First-principles data

In2Se (space group C2/m) by DFT-PBEsol -> electronic density of states near the Fermi level (within about 0.2 eV) 0.228 states/eV per atom
GaNi7As2 (space group I4/mmm) by mBEEF -> electronic density of states near the Fermi level (within about 0.2 eV) 0.414 states/eV per atom